Computed values

magnesium oxide MgO (space group Fm-3m), pair made of a Na-on-Mg substitution and a Na-on-Mg substitution (Na(Mg)–Na(Mg)), charge 0, spin 1, about D2h symmetry, nucleus: Mg with 6 O at 2.07 to 2.19 Å, 2.19 Å from the atom with the most spin, mean of 4 alike / DD-PBE0 on HSE06 geometries (remark: HSE06, which gave the structure, may spread the hole too far; the isotropic part lacks core polarization) / ²⁵Mg isotropic hyperfine coupling constant 0.90 MHz / anisotropic ²⁵Mg hyperfine coupling constant b (A∥ = a + 2b) -0.11 MHz